First-principles data

At the DFT (PBEsol) level, cubic Nb<sub>3</sub>Sn (external pressure of 3 GPa) shows a density of states within about 0.2 eV of the Fermi level of 1.428 states/eV per atom.

At the DFT (PBEsol) level, Fe2Co4InAl in R-3m (+2.4% biaxial strain in the (0001) plane) (remark: doubtful) shows a density of states within about 0.2 eV of the Fermi level of 0.297 states/eV per atom and a spin polarisation near the Fermi level of 44.94 %.

According to PW91, ordered Hf<sub>0.5</sub>Ti<sub>0.5</sub>Ge in Cmmm (+2.25% (100) biaxial strain) has a density of states within about 0.2 eV of the Fermi level of 0.470 states/eV per atom.

According to WC, Sn<sub>2</sub>BiNbO<sub>6</sub> in P4/mmm has a density of states within about 0.2 eV of the Fermi level of 0.253 states/eV per atom.